Boltzmann equation in r2SCAN gives L12 Ni3Sn [Pm-3m] (temperature: 300) a mean fractional phonon linewidth at room temperature from r²SCAN Boltzmann transport calculations of 1.10 % and a relative coherence contribution to the lattice thermal conductivity at room temperature (BTE, r2SCAN) of 2.00 %.